DFT results

When Rb5AtCl4 in No. 12 is calculated with r2SCAN+rVV10 shifted to the HSE06 gap, the E_onset (direct absorption, α = 1/μm) is 4.92 eV, the calculated offset of the absorption onset above the band gap is 0.52 eV, the E_onset (direct absorption, α = 10/μm) is 6.03 eV, the α_direct at λ = 589 nm is 0.00 per μm and the ideal solar cell efficiency for a 0.5 μm thick absorber with direct absorption only is 0.0 %. We ran r²SCAN on Zr4NiCu in No. 97 and found that its elastic shear modulus is 16.2 GPa, its elastic modulus (E) is 46.6 GPa, its negative ratio of transverse to axial strain is 0.43, its density is 7.23 g/cc, its B is 116 GPa and its universal anisotropy index A^U is 1.4.